Calculated properties

We ran DFT-PBE on MnP-type NiGe (001) (5.8 Å film) and found that its workfunction is 4.36 eV.